Computed values

At the r2SCAN level, the Cu_V defect in trirutile VTa2O6 (1 in 4) (remark: not the ground state) shows a substitution energy of 3.06 eV.
At the PBEsol level, the (001) surface of K2CdGeSe4 (I-42m) (16.9 Å film) shows a surface energy of 0.72 J/m2.